Simulation summary

Crystal	Space group	Case	Theory	Remark	E_ads(N) from RPBE [eV]
Sc2Ni2In	I41/amd	(001) facet	RPBE	-	-0.93
La4C5	Pbam	(110) facet	RPBE	-	-1.37
Ca2ZnN2	I4/mmm	(110) facet, slab: large	RPBE	-	1.38
Mn5Si3	P63/mcm	(0001) surface	RPBE	-	-0.50
Pa2ZrN3	P-3m1	(10-14) facet	RPBE	-	-1.16
Th4Ge3Bi	Pmmm	(001) facet	RPBE	-	-0.88
Y4CoIr3Al4	Pm	(101) facet	RPBE	-	-1.13
SrTi2N3	Immm	(010) surface	RPBE	-	1.05
Th2GeSi3	Imm2	(001) facet	RPBE	-	-0.42
ScZrBi2	Pnnm	-	RPBE	-	-0.88
YRh2	Fd-3m	-	RPBE	−0.34 eV and −0.26 eV on other faces	-0.65
CaGdTl2	P4/mmm	(100) facet	RPBE	relaxed again to a volume 8% larger than its try's	-1.00